| compound | space group | functional | result |
|---|---|---|---|
| RuIr2O7 | P-1 | r2SCAN+rVV10 | crystallographic density D_x 9.47 g/cm3; energy relative to the most stable decomposition products 30 meV/atom; cohesive energy E_c 5.13 eV atom⁻¹; density of states at the Fermi energy 0.40 per eV per atom |
| Cu2Co3O5 | R3m | r2SCAN+U | crystallographic density D_x 6.23 g/cm3; energy relative to the most stable decomposition products 47 meV/atom |